First-principles data

formula & space group & system & theory & result \\
\hline
α-cristobalite GeO$_2$ & P4$_1$2$_1$2 & (110)-plane biaxial strain: -0.8% & DFT-PBEsol & E$_{strain}$ 0.481 meV atom⁻¹; average in-plane normal stress (+ tensile, − compressive) -0.317 GPa \\
NaGaSi$_2$O$_6$ & C2/c & uniaxial [100] strain of +1.5% & DFT-PBE & E$_{strain}$ 0.972 meV atom⁻¹; uniaxial stress (tension positive) 2.106 GPa \\